Simulation summary

HgGeSe2, sheet / hybrid DFT (HSE06) (remark: doubtful: the step to a band edge, which was taken from another method's bands, may not hold here) / ionization potential 5.86 eV
Hf$_2$ZrS$_2$Se$_4$, sheet / HSE06@PBE / ionization potential 6.27 eV